Calculated properties

Task: estimate the DFT (PBEsol) result for the (010) facet of CGeSi4 (No. 44) (slab thickness = 7.2 Å).
Answer: surface energy 1.2 J/m2

When ZrO2 (amorphous) is measured, the mean surface energy is 0.7 J/m² (surface enthalpy, derived from calorimetric data).
Task: estimate the SevenNet-l3i5+D3(BJ) (machine-learned potential) result for the (100) surface of ZrO2 (Pca21) (10.6 Å film).
Answer: surface energy 1.5 J/m2

Task: estimate the DFT (PBE) result for the (110) facet of B2 CoGa (slab thickness = 8.2 Å).
Answer: surface energy 1.4 J/m2

Task: estimate the PET-OMat-S (machine-learned potential) result for the (111) facet of L12 Ni3Pt (slab thickness = 8.4 Å).
Answer: surface energy 1.8 J/m2

Q: What does DFT-LDA give for the (100) facet of ordered AlP0.4As0.6 (No. 119) (slab thickness = 4.0 Å) (remark: doubtful: it includes the strain energy of another functional's geometry)?
A: The surface energy is 0.8 J/m2.

Q: What does r2SCAN meta-GGA give for the (0001) facet of AgLi2P (No. 194) (slab thickness = 3.8 Å) (remark: doubtful: it includes the strain energy of another functional's geometry)?
A: The surface energy is 0.5 J/m2.

Task: estimate the DFT (PBE) result for the (100) surface of ZrTiO4 (I-4m2) (7.8 Å film).
Answer: surface energy 0.6 J/m2

Task: estimate the PET-OMAD-S (machine-learned potential) result for the (110) facet of niobium diantimonide (No. 12) (slab thickness = 6.7 Å).
Answer: surface energy 1.1 J/m2

Task: estimate the DFT-LDA result for the (100) facet of CoNiSi4 (No. 12) (slab thickness = 6.2 Å) (remark: doubtful: it includes the strain energy of another functional's geometry).
Answer: surface energy 1.6 J/m2

Task: estimate the SevenNet-0 (machine-learned potential) result for the (11-20) surface of h-ScN (P63/mmc) (9.2 Å film).
Answer: surface energy 1.2 J/m2

Task: estimate the DFT (PBEsol) result for the (11-20) facet of GaMgO4Sc (No. 160) (slab thickness = 6.6 Å).
Answer: surface energy 1.2 J/m2

Task: estimate the DFT (PBE) result for the (100) facet of AsInPt2 (No. 31) (slab thickness = 5.5 Å) (remark: doubtful: it includes the strain energy of another functional's geometry).
Answer: surface energy 1.1 J/m2